Computed values

formula, symmetry, system, functional, result
rhombohedral Mo6SbTe8, R-3, -, DFT-PBEsol, density of states within about 0.4 eV of the Fermi energy 0.443 states/eV per atom
BeTe, F-43m, -, revPBE, cell volume per atom 22.7 Å3/atom
hexagonal Cu3S2Se, P-6m2, +2.4% uniaxial deformation along [0001], SevenNet-l3i5 (machine-learned potential), energy difference ΔE with respect to the unstrained lattice 4.036 meV/atom; uniaxial stress σ (positive in tension) 2.960 GPa
CsCl-type CsBr, Pm-3m, -, SCAN, cell volume per atom 39.8 Å3/atom